Computed values

Compound & Symmetry & System & Functional & Assured electron density-of-states effective mass (HSE06, without SOC) [m₀] & Electron Fermi surface complexity factor (HSE06, no SOC) & Assured electron Fermi-surface complexity factor N$_v$*K* from non-SOC HSE06 & Smallest same-k energy spacing of the first and second conduction bands near the band edge in HSE06 without spin-orbit interaction [eV] & Smallest direct gap between the first and second conduction bands near the band edge (HSE06, no spin-orbit coupling, up to 5 eV) [eV] \\
\hline
barium strontium uranium oxide Ba$_2$SrUO$_6$ & Fm$\bar{3}$m & carriers: electrons & DFT-HSE06 & 25.36 & 0.00 & 0.00 & 0.53 & 0.53 \\